{"compound": "InY3P4", "space_group": "Pm-3m", "method": "LAK", "density of states within about 0.4 eV of the Fermi energy [states/eV per atom]": 0.143}
{"compound": "germanium carbide", "space_group": "R3m", "system": "neutral Ge vacancy (site 4 of 5), 30-site supercell", "method": "PBEsol", "remark": "doubtful: the moment doesn't fit the electron count, so bands are partly filled on this k-mesh", "net μ_spin per cell [μ_B]": 1.546, "maximum atom-resolved spin moment [μ_B]": 0.306}
{"compound": "MoW3S4Te4", "system": "sheet", "method": "r2SCAN", "heat of formation [eV atom⁻¹]": -0.44}
{"compound": "FeSi-type cobalt monosilicide(001)", "system": "6.6 Å thick film", "method": "PBEsol", "workfunction [eV]": 4.59, "measured": "CoSi (P213): work function = 4.87 eV (polycrystal)"}
{"compound": "ZrHf7C4N4", "space_group": "Fmm2", "system": "neutral C vacancy (site 1 of 2), 32-atom supercell, elemental reference states", "method": "PET-MAD-S 1.6 (machine-learned potential)", "defect formation enthalpy ΔH_f [eV]": 2.33}
{"compound": "ordered GaP0.4As0.6", "space_group": "Imm2", "method": "r2SCAN", "heat of formation [eV atom⁻¹]": -0.48}
{"compound": "MoSeTe", "space_group": "P-3m1", "method": "MACE-MPA-0+D3(BJ) (machine-learned potential)", "volume [Å3/atom]": 22.5}
{"compound": "Sn2AuLi", "space_group": "P-3m1", "method": "PET-OMat-S (machine-learned potential)", "second-order elastic constant C11 [GPa]": 48.82, "second-order elastic constant C12 [GPa]": 41.39, "second-order elastic constant C13 [GPa]": 10.70, "second-order elastic constant C33 [GPa]": 40.77, "second-order elastic constant C44 [GPa]": 12.11}
{"compound": "CrSBr", "space_group": "Pmmn", "system": "sheet, 1 layer", "method": "PBE", "net magnetization [Bohr magnetons per atom]": 1.00}
{"compound": "Sc4In3N7", "space_group": "C2/m", "system": "C substituting for N (site 3 of 4), 1 in 14", "method": "PBE", "unit cell dimension a [Å]": 10.33, "b [Å]": 4.624, "length of lattice vector c [Å]": 7.267, "avg. dopant–NN distance (6 neighbors) [Å]": 2.302, "relative change in volume per atom [%]": 0.809}
{"compound": "GeCSi6(010)", "space_group": "Cm", "system": "7.4 Å thick film", "method": "PBEsol", "density of states within about 0.2 eV of the Fermi energy [states/eV per atom]": 0.200}
{"compound": "Sn6CuAu5", "space_group": "C2/m", "system": "neutral Sn vacancy (next to 4 Au and 2 Cu), 36-atom supercell, elemental reference states", "method": "r2SCAN", "remark": "doubtful: it includes the strain energy of another functional's geometry", "defect formation enthalpy ΔH_f [eV]": 1.01}